Computed values

diffusion of the interstitial C along the Σ5 (310)[001] symmetric tilt grain boundary in L12 Al3Sc was studied in DFT (PBEsol) (remark: not checked against measurements), where its defect formation energy at the boundary minus that of the same defect in bulk Al3Sc equals -0.81 eV.